{"compound": "monoclinic HfO2", "space_group": "P21/c", "system": "N on O's site next to Sc on Hf's site, charge +1, spin 1/2, on the O site with 3 Hf at a mean 2.08 Å, about C1 symmetry, nucleus: Hf with 6 O at 2.05 to 2.24 Å and 1 N at 2.22 Å, 2.22 Å from the atom with the most spin", "method": "r2SCAN on HSE06 geometries", "Voronoi spin population of the atom [electrons]": -0.006}